| compound | space group | case | theory | result |
|---|---|---|---|---|
| BaIrPdO6 | P312, trigonal | ε_biax = -2.4% in the (0001) plane | PBEsol | net spin moment 0.32 μ_B/atom |
| HfZrNbTe6 | P3m1, trigonal | - | r2SCAN | density of states N(E) averaged over approximately E_F ± 0.2 eV 0.423 states/eV per atom |
| Cd2MgS3 | P6_3mc, hexagonal | - | GW (G0W0 from r2SCAN) | computed E_g (direct) 2.956 eV |
| CdTi2Mo | P4/mmm, tetragonal | in the MgTi2Mo lattice | WC | density of states N(E) averaged over approximately E_F ± 0.2 eV 0.967 states/eV per atom; mean Fermi velocity ⟨v_F⟩ 2.973 10⁵ m/s |